First-principles data

## an O vacancy in a stack of monoclinic HfO2(010) between TiN(001) electrodes with 3.7 more O per nm², 6.7 Å from the electrode's outer plane at interface 1, in the monoclinic HfO2, at a site bonded to 3 Hf, 9.4×10¹³ per cm²
DFT (r2SCAN) results
remark: one site in one model; includes a wider rearrangement of the stack; a lone defect's would differ; not checked against measurements
formation energy at the metal gate Fermi level, chemical potential from O2 molecules: 5.60 eV
ΔE for O scavenging from this site into an inner N site of the electrode, displaced N towards or into the interface (negative if favourable): 6.52 eV
energy cost of moving oxygen from this site into an existing nitrogen vacancy in the electrode (negative when favourable): 1.25 eV
E(O moved to nearer interface) − E(O at this site): 3.28 eV

## oxygen vacancy in TiN(001)/m-ZrO2(010)/TiN(001) stack with oxygen content raised by 5.5 atoms per nm², N = 9.2×10¹³ cm⁻², m-ZrO2 site coordinated to 4 Zr, 9.7 Å from the electrode's outermost plane at interface 1
hybrid DFT (HSE06) results
remark: one site in one model; not checked against measurements
formation energy at the metal gate Fermi level, chemical potential from O2 molecules: 6.24 eV
ΔE for O scavenging from this site into an inner N site of the electrode, displaced N towards or into the interface (negative if favourable): 5.32 eV
energy cost of moving oxygen from this site into an existing nitrogen vacancy in the electrode (negative when favourable): 1.79 eV
E(O moved to nearer interface) − E(O at this site): 4.30 eV

## an O vacancy in a stack of amorphous HfO2 between W(110) electrodes with 6.2 more O per nm², 7.9 Å from the electrode's outer plane at interface 1, in the amorphous HfO2, at a site bonded to 3 Hf, 8.8×10¹³ per cm²
LAK results
remark: one site in one model; only metastable here; not checked against measurements
formation energy at the metal gate Fermi level, chemical potential from O2 molecules: 6.60 eV
O scavenging energy, site to electrode interstitial (negative if favorable): 7.08 eV
E(O moved to nearer interface) − E(O at this site): 2.72 eV